{"formula": "amorphous InGaZnO_x (In/Ga/Zn molar ratio 3/1/2)", "case": "O atom (bonded to 1 In and 3 Zn; 2.67 Å from the defect) at an O vacancy (charge +2; the missing O was bonded to 2 In and 1 Zn; nearest metals Zn at 2.2 Å, In at 2.3 Å, In at 2.4 Å, Zn at 2.7 Å and In at 3.0 Å)", "xc": "DFT-r2SCAN", "remark": "not checked against measurements; a learned potential made the glass; includes a lasting rearrangement of the glass; without the cell's charged background, about 0.2 eV higher per unit of positive charge; with the core hole its sign may differ", "O 1s XPS binding energy shift (initial-state approximation) referenced to the mean of all O sites in the defect-free film [eV]": 0.23, "initial-state O 1s core-level binding energy shift relative to the same atom in the defect-free structure [eV]": 0.32}
{"formula": "alpha-quartz GeO2", "case": "nitrogen–hafnium defect pair (N_O–Hf_Ge), charge +1, spin 1, about C1 symmetry, nucleus: N with 1 Ge at 1.90 Å and 1 Hf at 2.35 Å, part of the defect and with the most spin", "xc": "DFT-HSE06", "smallest-magnitude principal value of the ¹⁴N hyperfine tensor [MHz]": -21.7, "intermediate-magnitude principal value of the ¹⁴N hyperfine tensor [MHz]": 44.8, "largest-magnitude principal value of the ¹⁴N hyperfine tensor [MHz]": 45.4, "core spin-polarisation contribution to the ¹⁴N Fermi contact term [MHz]": -45.3}
{"formula": "tetragonal Al2SbAs", "sg": "No. 115", "case": "tantalum atom occupying an aluminum lattice site (Ta_Al), alloy with ordered site occupancies", "xc": "r²SCAN+rVV10", "Q_Bader(Ta), q = +2 [e]": 1.39, "Q_Bader(Ta), q = +1 [e]": 1.28, "Q_Bader(Ta), q = 0 [e]": 1.13}
{"formula": "zinc-blende InP", "sg": "No. 216", "case": "gallium atom occupying a phosphorus lattice site (Ga_P), charge +3, spin 1/2, about Cs symmetry, nucleus: P with 4 In at 2.54 to 2.56 Å, 7.23 Å from the atom with the most spin, mean of 2 alike", "xc": "DD-PBE0 on HSE06 geometries", "remark": "this charge is never the stable one; the isotropic part lacks core polarization", "isotropic hfcc a(³¹P) [MHz]": 18.4, "³¹P anisotropic hyperfine coupling constant b (A∥ = a + 2b) [MHz]": 6.09}
{"formula": "clean Pt(111) surface", "case": "band of the Pt-O stretch of O bonded to Mo and Pt (mixed with the skeletal bend at Mo bonded to Cl, two O and three Pt; one mode per cell) at the reacting site after the step MoO2Cl2 → MoO2Cl* + Cl*, simulation cell of 1.1 nm²", "xc": "DFT-PBEsol", "remark": "the product may have lower forms", "⟨d⟩ of the stretching bonds [angstrom]": 2.106}
{"formula": "coherent rutile TiO2/SnO2 multilayer with periodic (100) stacking", "case": "P2/m phase, 7/1 stacking of cation planes, no applied stress, in the undistorted rutile frame", "xc": "DFT (LDA)", "remark": "not checked against measurements; the rutile cell can't hold a distortion that may lower it", "length of lattice vector a [angstrom]": 4.580, "unit-cell edge length b [angstrom]": 4.572, "c [angstrom]": 2.951, "formula-unit volume [Å³]": 30.90}
{"formula": "alpha-cristobalite SiO2 (101) surface carrying 4.9 × 10¹⁴ single silanols/cm²", "case": "band of the Si-O stretch of OH bonded to Hf and Si (one mode per cell) at the reacting site before the step O-Hf(OMe)3* + H2S → O-Hf(OMe)2(SH)* + MeOH (earlier: Hf(OMe)4 monomer binds at O-H and loses OMe as MeOH), simulation cell of 1.6 nm²", "xc": "rev-vdW-DF2", "⟨d⟩ of the stretching bonds [angstrom]": 1.679}
{"formula": "indium zinc oxide (amorphous, 1 In per 1 Zn)", "case": "In atom (bonded to 5 O; 2.68 Å from the defect) at interstitial H (charge -1; as H on metal; nearest metals Zn at 1.6 Å, In at 2.0 Å, In at 2.7 Å, Zn at 2.7 Å and Zn at 2.8 Å)", "xc": "HSE06 on r²SCAN geometries", "remark": "such values missed their lab check, which had only other elements; a learned potential made the glass; usually not the lowest form at this charge; includes a lasting rearrangement of the glass; the sign means little, as η is near 1", "C_Q (e²qQ/h) of ¹¹⁵In [MHz]": -168}
{"formula": "CH3CNHCH* → CH3CNCH* + H* on Co/Si-terminated CoSi2(110)", "xc": "harmonic transition-state theory on r²SCAN+rVV10//rev-vdW-DF2", "remark": "the same calculation in rev-vdW-DF2 missed its lab check on barriers", "log₁₀ of the forward rate constant k_f (s⁻¹) at 200 °C": 0.0, "log₁₀ of the forward rate constant k_f (s⁻¹) at 300 °C": 2.4, "log₁₀ of the forward rate constant k_f (s⁻¹) at 400 °C": 4.0, "log10(k_rev/s⁻¹) at 300 °C, per site at unit coverages": 1.1}
{"formula": "(111)-oriented β-PbF2 surface", "case": "top Pb atom (originally bonded to 7 F) carrying 1 PMe3, cell area 1.35 nm²", "xc": "r²SCAN+rVV10", "Bader charge of the Pb atom [e]": 1.48, "net Bader charge of all ligands [e]": 0.19, "Δz of the Pb atom (positive outward) [angstrom]": 0.04, "smallest bond length linking the lead atom to the surface [angstrom]": 2.49, "CN of Pb to the surface (remaining bonds, excluding ligands)": 3}
{"formula": "yttrium- and phosphorus-doped TiO2 anatase (1 Y and 1 P in place of titanium in 16 formula units)", "case": "most favorable arrangement found, cell and ions relaxed, space group Pm, axes referred to ideal anatase, a ≤ b", "xc": "DFT (LDA)", "remark": "not checked against measurements; the cell is polar, so this may be a frozen ferroelectric's response; includes local shifts around the defects", "ionic polarisation (point-charge model, formal valences) [μC/cm²]": 6.3}
{"formula": "wurtzite AlN(0001) film sandwiched between two Pt(111) electrodes under short-circuit boundary conditions", "case": "8 cation planes thick, fcc Pt strained to fit the film, abrupt single-domain model, with 1 N removed and 1 O added for each outermost cation at its top interface, polarized away from the top interface, planes counted from the interface that the polarization points away from", "xc": "r²SCAN+rVV10", "remark": "not checked against measurements; an electrode reconstructed", "DOS at the Fermi level in cation layer 7 [per eV per cation]": 0.0042, "DOS at the Fermi level in cation layer 8 [per eV per cation]": 0.0089}
{"formula": "m-ZrO2", "case": "osmium atom occupying a zirconium lattice site (Os_Zr), charge -3, spin 1/2, about C1 symmetry, nucleus: Zr with 7 O at 2.06 to 2.22 Å, 3.55 Å from the atom with the most spin", "xc": "r²SCAN on HSE06 geometries", "remark": "hardly checked against measurements for such a metal; this charge is never the stable one; the isotropic part is numerically unsure by about 3 MHz; the isotropic part lacks core polarization; in a test radical the isotropic part was over 25% off the all-electron value", "isotropic component of the ⁹¹Zr hyperfine tensor [MHz]": -5.45}
{"formula": "hydroxylated α-Al2O3(0001) slab carrying 15.3 bridging OH groups per square nanometre", "case": "reaction O-H* + O-In(OH)2* → (O)2In(OH)* + H2O (condensation; following O-H* + InMe3 → O-InMe2* + CH4 and then O-InMe2* + H2O → O-InMe(OH)* + CH4 and then O-InMe(OH)* + H2O → O-In(OH)2* + CH4; the grafted In is bonded to one O and two OH of the surface), simulation cell of area 1.37 nm²", "xc": "r²SCAN+rVV10", "zero-point correction to the activation barrier [eV]": -0.10, "change in zero-point energy on reaction to the separated products [eV]": -0.10}
{"formula": "monolayer MoS2 with 8.6 S per nm² replaced by F", "case": "removal of one surface atom as MoF6(g), cell area 1.40 nm²", "xc": "r²SCAN+rVV10", "remark": "not checked against measurements; a rebuilt layer, which a real surface needn't reach; an upper bound", "ΔE_removal at the most favorable site found, with any ligands drawn from the surface [eV]": 10.84}
{"formula": "single oxygen vacancy near the interface between (100)-oriented orthorhombic HfO2 and the amorphous SiO2 beneath it", "case": "0.6 Å from interface 1 in a-SiO2, coordinated by 1 Hf and 1 Si", "xc": "DFT-HSE06", "remark": "one site in one model; a metastable level; this method missed its lab check", "(+1/0) charge transition level above the a-SiO2 VBM [eV]": 3.31, "E_c − E(+1/0), amorphous SiO2 [eV]": 4.16, "trap level E_t(0/-1) referenced to E_V of orthorhombic HfO2 [eV]": 5.63, "(0/-1) charge transition level relative to the o-HfO2 CBM, measured downward [eV]": 0.40, "(0/-1) charge transition level above the a-SiO2 VBM [eV]": 6.18, "E_c − E(0/-1), amorphous SiO2 [eV]": 1.29}
{"formula": "amorphous Ga-Zn oxide (Ga:Zn = 2:1)", "case": "O atom (bonded to 3 Ga; 2.79 Å from the defect) (the higher in coupling of 2 such) at an O vacancy with two H 3.4 and 5.8 Å away (charge +2; as one H on metal and a hydroxyl; the missing O was bonded to 2 Ga and 1 Zn; the metals nearest to the vacant site are Ga at 1.7 Å, Ga at 2.0 Å, Zn at 2.2 Å, Ga at 3.3 Å and Zn at 3.4 Å)", "xc": "LAK on r²SCAN geometries", "remark": "such values missed their lab check; a learned potential made the glass; includes a lasting rearrangement of the glass", "nuclear quadrupole coupling constant C_Q of ¹⁷O [MHz]": 6.01}
{"formula": "few-layer MoSe2 (4 layers) with AbA CaC AcA CaC stacking order", "case": "stacking sequence read from the bottom up, capital letters denote anions", "xc": "rev-vdW-DF2", "remark": "not checked against measurements; sensitive to the choice of valence shells", "interlayer binding energy per interface [meV/Å²]": 22.86}
{"formula": "CdF2(111) slab", "case": "reaction Cd* + 2 F* + Sn(acac)2(g) → Cd vacancy + CdF(acac)(g) + SnF(acac)(g) at a top Cd atom (originally bonded to 7 F), cell area 1.50 nm²", "xc": "ωB97M-V//r²SCAN+rVV10", "remark": "r2SCAN+rVV10 missed its lab check on which materials etch", "net reaction energy per atom removed [eV]": 4.13}
{"formula": "Cl-terminated Ge(110)", "case": "neutral As atom on Ge's site, surface supercell of 1.36 nm²", "xc": "r²SCAN+rVV10", "remark": "this method missed its lab check; includes the strain of a crowded layer; its electronic state is in doubt", "E_seg(6→3), negative = favourable [eV]": -0.08}
{"formula": "amorphous In-Ga oxide (In:Ga = 1:2)", "case": "In atom (neighbours O at 2.09, 2.10, 2.13, 2.30 and 2.38 Å; H at 1.81 Å; nearest metal Ga at 3.00 Å; 1.81 Å from the defect) at interstitial H (charge -1; as H on metal; nearest metals In at 1.8 Å, Ga at 1.9 Å, Ga at 2.6 Å, In at 2.7 Å and Ga at 3.2 Å)", "xc": "r²SCAN ΔSCF", "remark": "not checked against measurements; a learned potential made the glass; usually not the lowest form at this charge; without the cell's charged background, about 0.2 eV higher per unit of positive charge", "ΔBE(In 3d) relative to the In mean in the defect-free film [eV]": -0.21}
{"formula": "indium zinc oxide (amorphous, 2 In per 1 Zn)", "case": "O atom (bonded to 4 In; 3.66 Å from the defect) at an O vacancy (charge 0; the missing O was bonded to 3 In and 1 Zn; nearest metals In at 2.0 Å, In at 2.1 Å, In at 2.5 Å, Zn at 2.8 Å and In at 3.0 Å)", "xc": "LAK on r²SCAN geometries", "remark": "such values missed their lab check; a learned potential made the glass; it may ionize in a larger cell", "nuclear quadrupole coupling constant C_Q of ¹⁷O [MHz]": 1.58}
{"formula": "diffusion of the Ni self-interstitial along the coincidence interface of Si-terminated NiSi2(111) with N-terminated TiN(111)", "case": "7:12 coincidence cell, rotation angle 10.9°, TiN strained by -2.8% and -2.8%", "xc": "RPBE", "remark": "the same calculation in r2SCAN missed its lab check; an idealized interface", "segregation energy relative to the same defect in bulk NiSi2 (negative = favourable) [eV]": -1.27}
{"formula": "Al–Ti co-doped polar o-phase Hf0.5Zr0.5O2 (Pca2_1) with Al on 6.25% and Ti on 3.12% of cation sites, compensated by vacancies on 1.56% of O sites", "case": "stress-free, one Zr15Hf14Al2TiO63 SQS, homogeneous ferroelectric reversal along the tetragonal-mediated path", "xc": "DFT-PBEsol", "remark": "the same calculation in r2SCAN+rVV10 missed its lab check; the tetragonal structure is distorted; real films switch at far lower fields", "intrinsic coercive field from max. dE/dP along the path, forward switching [MV/cm]": 10.0, "backward intrinsic coercive field (maximum-slope estimate from the switching path) [MV/cm]": 7.5}